Simulation summary

* amorphous InGaZnO4 (cooled at 3 K/ps), O atom (bonded to 1 In, 1 Ga and 1 Zn at 1.86 to 2.10 Å), defect-free, quenched sample 5: r²SCAN with semicore states (remark: such values missed their lab check; a learned potential made the glass) NQCC C_Q for ¹⁷O 2.77 MHz